Calculations on substitutional As on the O site (As(O)) (site 1 of 2) in Al2O3 (Pbcn) (1 out of 24) with Hartree-Fock yield a theoretical gap between the highest occupied and lowest unoccupied levels of 9.427 eV. With SG4, we obtain for substitutional Al on the Hg site (Al(Hg)) in HgZnSTe (P-4m2) (12.5% Al-doped) a theoretical gap between the highest occupied and lowest unoccupied levels of 0.000 eV. Calculations on substitutional Al on the N site (Al(N)) (site 1 of 2) in arsenopyrite-type IrN2 (1 out of 24) with r2SCAN+D3(BJ)-ATM+SOC yield a theoretical gap between the highest occupied and lowest unoccupied levels of 0.104 eV. With DFT-PBEsol, we obtain for substitutional Ga on the Zn site (Ga(Zn)) in Zn2Sn2PSb3 (C2) (1 out of 8) a theoretical gap between the highest occupied and lowest unoccupied levels of 0.000 eV.